{"formula": "KCuAu₄", "sg": "Cmmm", "xc": "r2SCAN meta-GGA", "modulus of elasticity in shear [GPa]": 31, "modulus of elasticity [GPa]": 83}
{"formula": "Ta3Be2Si", "sg": "Fd-3m", "case": "(211) surface", "xc": "r2SCAN meta-GGA", "E_surf [J/m^2]": 2.5}
{"formula": "CaBi₄Si₃O₁₃", "sg": "P6₃", "case": "(10-11) surface plane", "xc": "r2SCAN meta-GGA", "remark": "may be polar", "E_surf [J/m^2]": 0.9}
{"formula": "La4RhTe3", "sg": "I4132", "xc": "r2SCAN+rVV10", "maximum on-site magnetic moment [μB]": 0.05, "net magnetization [T]": 0.02, "abs((N_↑ − N_↓)/(N_↑ + N_↓)) at EF [%]": 6}
{"formula": "NiPdF₈", "sg": "C2", "case": "(110) surface plane, non-spin-polarized", "xc": "r2SCAN+rVV10", "remark": "may be polar", "E_surf [J/m^2]": 0.6}
{"formula": "MoOsC", "sg": "P6₃mc", "xc": "r2SCAN meta-GGA", "magnetic moment per atom [μ_B/atom]": 0.0}
{"formula": "LiAlSi₇C₈", "sg": "Cm", "xc": "r2SCAN+rVV10", "magnetic moment per atom [μ_B/atom]": 0.0}
{"formula": "Au₂Cr₃O₁₂", "sg": "I4₁/a", "xc": "r2SCAN+U", "average volume per atom [A^3/atom]": 27}
{"formula": "Ca₁₅GeSi₁₆N₃₂", "sg": "P1", "xc": "r2SCAN+rVV10", "ΔEf [eV/atom]": -1.4}
{"formula": "Li₃SrCaPN₄", "sg": "P2₁", "xc": "HSE06 hybrid DFT", "ΔEf [eV/atom]": -0.9}
{"formula": "CsSr₃Mg₇Al₉N₁₆", "sg": "P1", "xc": "r2SCAN meta-GGA", "crystal density [g/cm³]": 3.82, "ΔE vs. competing phases [meV per atom]": 35, "cohesive energy (E_coh) [eV/atom]": 4.76}
{"formula": "MgZnPtO4", "sg": "Imma", "case": "(110) surface", "xc": "r2SCAN meta-GGA", "E_surf [J/m^2]": 1.7}
{"formula": "Na₅TlO₄", "sg": "Pbca", "xc": "r2SCAN meta-GGA", "average volume per atom [A^3/atom]": 15}
{"formula": "KNaZn2P2", "sg": "P-3m1", "xc": "r2SCAN+rVV10", "magnetic moment per atom [μ_B/atom]": 0.0}
{"formula": "NaTaSi₂P₄", "sg": "R3m", "xc": "r2SCAN meta-GGA", "average volume per atom [A^3/atom]": 19}
{"formula": "HfTi₂TaNbC₅", "sg": "Cm", "xc": "r2SCAN meta-GGA", "crystal density [g/cm³]": 9.15, "ΔE vs. competing phases [meV per atom]": 21, "cohesive energy (E_coh) [eV/atom]": 7.72, "total DOS at the Fermi energy [per eV per atom]": 0.26}
{"formula": "Mg2ZnO3", "sg": "Cmcm", "case": "ion: H, by: interstitial, directions: 1", "xc": "HSE06 (on a learned potential's structures, which DFT didn't relax again where its forces were small, with any size correction from that potential's own relaxations, and in HSE06's lattice)", "HSE06 migration barrier of interstitial H along the lowest-energy path [eV]": 0.42}
{"formula": "α-germanium(II) selenide", "sg": "Pnma", "xc": "r2SCAN meta-GGA", "magnetic moment per atom [μ_B/atom]": 0.0}
{"formula": "Al₂SbP", "sg": "I-42d", "xc": "a fit to the RPA's screening (on r2SCAN's bands)", "inverse screening length μ [Å⁻¹]": 1.17}
{"formula": "Ge₂SiO₆", "sg": "Pnma", "xc": "r2SCAN+rVV10", "DOS effective mass of electrons mde [m_e]": 0.38, "hole density-of-states effective mass [m_e]": 5.76, "minimum CB to CB+1 separation ΔE_min around the CBM [eV]": 1.49, "m*e along the lightest axis [m_e]": 0.31, "heaviest principal electron mass [m_e]": 0.47, "absolute CBM offset between spin channels [eV]": 0.00}
{"formula": "RhGe₁₆F₃₁", "sg": "P1", "xc": "r2SCAN+D4", "magnetic moment per atom [μ_B/atom]": 0.0}
{"formula": "Ba₅PtSe₄", "sg": "I4/m", "xc": "r2SCAN+rVV10", "ΔEf [eV/atom]": -2.0}
{"formula": "Ba₄₀MoGeBi₁₄O₁₆", "sg": "I4/mmm", "xc": "r2SCAN+rVV10", "B0 [GPa]": 40}
{"formula": "CsAlGeO₄", "sg": "Pma2", "case": "(010) surface plane", "xc": "r2SCAN meta-GGA", "E_surf [J/m^2]": 0.8}
{"formula": "barium cuprate (BaCuO₂)", "sg": "P4₂/mmc", "xc": "r2SCAN+U", "theoretical direct band gap [eV]": 0.96}
{"formula": "Ba4As2Te", "sg": "Cc", "xc": "r2SCAN+rVV10", "average volume per atom [A^3/atom]": 37}
{"formula": "Hf2GaAl", "sg": "P4/mmm", "case": "(100) surface", "xc": "r2SCAN meta-GGA", "E_surf [J/m^2]": 1.6}
{"formula": "Cu2InAlSe3S", "sg": "P1", "xc": "r2SCAN meta-GGA", "theoretical Eg [eV]": 0.8}
{"formula": "YCo", "sg": "Pm-3m", "xc": "r2SCAN meta-GGA", "ΔEf [eV/atom]": -0.1}
{"formula": "K₃LiNb₄O₁₂", "sg": "P4mm", "xc": "r2SCAN meta-GGA", "crystal density [g/cm³]": 4.42, "ΔE vs. competing phases [meV per atom]": 20, "cohesive energy (E_coh) [eV/atom]": 5.96}
{"formula": "Ti", "sg": "P6/mmm", "xc": "DFT (PBEsol)", "crystal density [g/cm³]": 4.83, "ΔE vs. competing phases [meV per atom]": 0, "total DOS at the Fermi energy [per eV per atom]": 0.91, "expt.": "Ti (P63/mmc): density 4540 kg/m³ (at STP)"}
{"formula": "ScPt₅Si", "sg": "P4/mmm", "xc": "r2SCAN meta-GGA", "ΔEf [eV/atom]": -1.0}